First-principles data

| Compound | Symmetry | Case | Theory | Remark | Top optical phonon [cm-1] |
|---|---|---|---|---|---|
| ZnAsSe2S | P-1, triclinic | at the lattice parameters of ZnPSe2S | MACE-MPA-0+D3(BJ) (machine-learned potential) | without LO-TO splitting | 383 |
| MgNiAl2 | Cmcm | - | PET-OMAD-S (machine-learned potential) | without LO-TO splitting | 336 |
| SrSnV2O8 | P-3m1, trigonal | - | PBEsol | without LO-TO splitting | 979 |
| MgCd2Zn3Se6 | P3m1, trigonal | - | PET-MAD-S 1.6 (machine-learned potential) | without LO-TO splitting | 320 |
| SrCaSb | I4/mmm, tetragonal | at p = 2 GPa | vdW-DF-C09 | without LO-TO splitting | 226 |
| Sn9Si | R3m, rhombohedral | (0001) biaxial strain, ε = +3% | GFN1-xTB (tight binding) | without LO-TO splitting | 317 |
| KIrTe2 | P-3m1, trigonal | - | LDA+SOC | without LO-TO splitting | 188 |
| MgCd3Zn2Se6 | P3m1, trigonal | - | PET-OMat-S (machine-learned potential) | without LO-TO splitting | 293 |